[MACE-MPA-0 (machine-learned potential)] YScNi2Al4 [Amm2]: bulk modulus K = 88 GPa